r2SCAN molecular dynamics predicts that one impact of a neutral 25 eV Ar atom on rearranged form of amorphous SiO2 with F (incident along the normal, aimed at a point 0.1 Å from the middle of the widest gap between the top atoms, on a line that passes 1.84 Å from F 0.5 Å below the top and 1.56 Å from O 1.2 Å below the top, slab at 0 K, depths below the host's highest atom, negative above it) (remark: the total energy wasn't well conserved; one trajectory, not a mean; a learned potential made the glass) has a potential energy gain after 482.4 fs of 9.60 eV and a potential energy gain after 524.4 fs of 8.90 eV.
r2SCAN molecular dynamics gives the recoil ejection of N from the surface of clean (100) surface of TiN (kick along the outward normal to the N atom, which has 5 N-Ti bonds to the surface and is outermost, 0.71 nm² cell at 0 K, one trajectory after a recoil of 9.635 eV) a potential energy gain after 4.76 fs of 0.97 eV, a potential energy gain after 9.96 fs of 2.94 eV, a potential energy gain after 14.99 fs of 4.79 eV, a potential energy gain after 22.7 fs of 6.79 eV, a potential energy gain after 33.5 fs of 8.10 eV and a potential energy gain after 45.77 fs of 8.42 eV.
r2SCAN molecular dynamics predicts that one impact of a neutral 25 eV He atom on bare W(100) slab (incident along the normal, on a line that passes 0.77 Å from W at the top and 1.23 Å from W 1.5 Å below the top, slab at 0 K, depths below the host's highest atom, negative above it) (remark: one trajectory, not a mean) has a potential energy gain after 0.4 fs of 0.03 eV, a potential energy gain after 2.2 fs of 0.12 eV, a potential energy gain after 4.1 fs of 0.32 eV, a potential energy gain after 6 fs of 1.21 eV, a potential energy gain after 8.1 fs of 10.85 eV and a potential energy gain after 10.4 fs of 6.61 eV.
r2SCAN molecular dynamics predicts that one impact of a neutral 25 eV Ar atom on F-terminated Si(100)-(2×1) (one F per dimer atom) (incident along the normal, on a line that passes 1.28 Å from F 1.5 Å above the top and 1.26 Å from Si at the top, slab at 0 K, depths below the host's highest atom, negative above it) (remark: one trajectory, not a mean) has a potential energy gain after 1.2 fs of -0.01 eV, a potential energy gain after 7.1 fs of 0.10 eV, a potential energy gain after 13.1 fs of 1.08 eV, a potential energy gain after 19.3 fs of 4.13 eV, a potential energy gain after 20.6 fs of 4.51 eV and a potential energy gain after 26.2 fs of 3.28 eV.
r2SCAN molecular dynamics predicts that the recoil ejection of Si from the surface of bare Si0.5Ge0.5(100), with buckled dimers (p(2×2)) (kick along the outward normal to the Si atom, which has 2 Si-Ge and 1 Si-Si bonds to the surface and lies 0.90 Å below the highest atom, 1.22 nm² cell at 0 K, one trajectory after a recoil of 6.718 eV) has a potential energy gain after 88.49 fs of 5.88 eV, a potential energy gain after 116.31 fs of 6.01 eV and a potential energy gain after 156.06 fs of 6.01 eV.
r2SCAN molecular dynamics gives one impact of a neutral 14.3 eV Xe atom on bare Pt(111) slab (incident at 45° from the normal, on a line that passes 1.34 Å from Pt at the top and 1.03 Å from Pt at the top, slab at 0 K, depths below the host's highest atom, negative above it) (remark: one trajectory, not a mean) a potential energy gain after 89.4 fs of 4.92 eV, a potential energy gain after 97 fs of 5.84 eV, a potential energy gain after 131.4 fs of 4.58 eV, a potential energy gain after 173.1 fs of 3.68 eV, a potential energy gain after 213 fs of 4.12 eV and a potential energy gain after 253.1 fs of 3.83 eV.
r2SCAN molecular dynamics gives the recoil ejection of NH from the surface of β-Si3N4(0001) slab carrying 6.0 NH2 and 6.0 NH per square nanometer (kick along the outward normal to the group NH as a whole, which has 2 N-Si bonds to the surface and whose N lies 2.35 Å below the highest atom, 1.50 nm² cell at 0 K, one trajectory after a recoil of 11.26 eV) a potential energy gain after 4.62 fs of 2.11 eV, a potential energy gain after 10.01 fs of 5.06 eV, a potential energy gain after 16.68 fs of 6.63 eV, a potential energy gain after 25.04 fs of 7.78 eV, a potential energy gain after 35.51 fs of 8.22 eV and a potential energy gain after 50.56 fs of 9.49 eV.
r2SCAN molecular dynamics predicts that one impact of a neutral 25 eV Ar atom on bare Cu(111) slab (incident along the normal, aimed at a point 0.1 Å from the highest Cu atom, on a line that passes 0.10 Å from Cu at the top and 1.36 Å from Cu 2.1 Å below the top, slab at 0 K, depths below the host's highest atom, negative above it) (remark: one trajectory, not a mean) has a potential energy gain after 46.7 fs of 11.19 eV, a potential energy gain after 62.3 fs of 7.32 eV, a potential energy gain after 78.6 fs of 11.49 eV, a potential energy gain after 94.9 fs of 11.00 eV, a potential energy gain after 135.6 fs of 13.82 eV and a potential energy gain after 176.7 fs of 11.00 eV.
r2SCAN molecular dynamics gives one impact of a neutral 14 eV Ar atom on graphite(0001) surface (incident at 45° from the normal, on a line that passes 1.42 Å from C at the top and 0.43 Å from C at the top, slab at 0 K, depths below the host's highest atom, negative above it) (remark: one trajectory, not a mean) a potential energy gain after 161.5 fs of 2.68 eV.
r2SCAN molecular dynamics gives one impact of a neutral 25 eV Ar atom on fluorinated monoclinic HfO2(-111) surface with 18.3 F atoms per nm² (incident along the normal, aimed at a point 0.1 Å from the middle of the widest gap between the top atoms, on a line that passes 1.73 Å from F 1.0 Å above the top and 1.85 Å from F 0.3 Å above the top, slab at 0 K, depths below the host's highest atom, negative above it) (remark: one trajectory, not a mean) a potential energy gain after 1.2 fs of -0.03 eV, a potential energy gain after 7.1 fs of -0.01 eV, a potential energy gain after 13 fs of 0.38 eV, a potential energy gain after 19.1 fs of 2.18 eV, a potential energy gain after 25.6 fs of 9.34 eV and a potential energy gain after 30.4 fs of 17.91 eV.
r2SCAN molecular dynamics gives the recoil ejection of GeH from the surface of H/Ge(110) with one H atop every surface Ge atom (kick along the outward normal to the group GeH as a whole, which has 3 Ge-Ge bonds to the surface and whose Ge lies 1.26 Å below the highest atom, 1.36 nm² cell at 0 K, one trajectory after a recoil of 8.827 eV) a potential energy gain after 123.99 fs of 6.99 eV and a potential energy gain after 164.19 fs of 6.96 eV.
r2SCAN molecular dynamics gives the recoil ejection of Al from the surface of clean (110) surface of RuAl (kick along the outward normal to the Al atom, which has 6 Al-Ru and 4 Al-Al bonds to the surface and lies 0.01 Å below the highest atom, 1.00 nm² cell at 0 K, one trajectory after a recoil of 7.821 eV) a potential energy gain after 67.28 fs of 5.95 eV, a potential energy gain after 80.96 fs of 6.32 eV and a potential energy gain after 100.01 fs of 6.67 eV.
r2SCAN molecular dynamics predicts that one impact of a neutral 25 eV Ar atom on Mo(110), with half a layer of O in threefold hollows (2×1) (incident along the normal, on a line that passes 0.72 Å from O 1.1 Å above the top and 0.97 Å from Mo 0.1 Å below the top, slab at 0 K, depths below the host's highest atom, negative above it) (remark: one trajectory, not a mean) has a potential energy gain after 46.3 fs of 6.37 eV, a potential energy gain after 60.9 fs of 11.98 eV, a potential energy gain after 74.8 fs of 12.35 eV, a potential energy gain after 88.6 fs of 12.46 eV, a potential energy gain after 102.4 fs of 13.48 eV and a potential energy gain after 143.5 fs of 11.39 eV.
r2SCAN molecular dynamics gives the recoil ejection of N from the surface of clean (10-10) surface of AlN (kick 25° from the outward normal at a random open azimuth to the N atom, which has 3 N-Al bonds to the surface and is outermost, 0.93 nm² cell at 0 K, one trajectory after a recoil of 10.47 eV) a potential energy gain after 5.4 fs of 1.91 eV, a potential energy gain after 10.84 fs of 4.94 eV, a potential energy gain after 18.17 fs of 7.15 eV, a potential energy gain after 27.54 fs of 8.06 eV, a potential energy gain after 38.91 fs of 8.69 eV and a potential energy gain after 54.6 fs of 8.90 eV.